Simulation summary

PET-OMat-S (machine-learned potential) predicts that a neutral Co-on-Pd antisite in Sc3Co2Pd in P4/mmm (24-atom cell, from the pure elements) has a defect formation energy of 1.26 eV.